Simulation summary

Q: What does PBEsol give for the band of the Si-O stretch of OH bonded to Si and Zn (one mode per cell) at the reacting site before the step Zn-O-H* + HfCl4 → Zn-O-HfCl3* + HCl (earlier: ZnMe2 binds at O-H and loses Me as CH4, then H2O replaces the grafted group's Me with OH, releasing CH4) on α-cristobalite SiO2(101) with 4.9 single silanols per nm² (1.6 nm² cell)?
A: The mean length of the stretching bonds is 1.670 Å.